PBEsol gives YCu3P2 (001) in C2/m (slab thickness = 6.3 Å) an E_vac − EF of 2.59 eV.

HISS predicts that a zirconium-for-lead substitution (ZrPb) in alpha-lead(II) oxide in P4/nmm (sublattice concentration 1/16) has a theoretical widest band gap in the vicinity of the Fermi level of 2.099 eV and a theoretical electronic gap between occupied and empty levels of 0.000 eV. Experiment gives undoped PbO (tetragonal, P4/nmm) a band gap of 1.9 eV (indirect).

PET-OMat-S (machine-learned potential) predicts that Pb5MgTe3Se3 in P4/mmm has a mean atomic volume of 31.7 Å³ per atom.

PBEsol+DMFT predicts that a neutral molybdenum-on-chlorine antisite (MoCl) (site 3 of 3) in MoS2Cl3 in P2_1/c (supercell size: 24 atoms) has a largest local d moment surviving at long times in the paramagnet of 1.025 μ_B and a max. d-shell μ_inst of 1.846 μ_B.

PBEsol predicts that a silver-for-zinc substitution (AgZn) in Sr2ZnTeO6 in C2/m (sublattice concentration 1/4) has a total spin moment ms of the cell of 1 μ_B and a maximum spin magnetic moment on a single atom of 0.423 μ_B.

AM05 gives a neutral vacancy on the zinc sublattice (VZn) (site 5 of 6) in ScNi2Zn10 in P-1 (supercell size: 26 atoms) a density of states within about 0.4 eV of the Fermi energy of 0.447 states/eV per atom.

PBEsol gives an aluminum-for-magnesium substitution (AlMg) (next to 2 Ag, 1 Au, 5 La and 4 Mg) in Mg4La2AuAg in Amm2 (sublattice concentration 1/16) a substitution energy of -0.18 eV.

r2SCAN+SOC predicts that Sc2SiSe in Cmcm has a formation enthalpy of -1.39 eV per atom.